Computed values

formula; case; method; remark; Al 2p3/2 binding energy shift relative to the substrate peak [eV]
bare α-Al2O3(0001); "surface Al atom (bonded to 3 O, and to Cl of the adsorbate; 0.2 Å above the adsorbate-free surface's top heavy atom) beside intact adsorbed Cl2, coverage 0.73 per nm²"; PBEsol ΔSCF on r2SCAN+rVV10 geometries; "its lab check passed, but had no case like this; at best metastable, as a reacted form is lower"; 0.29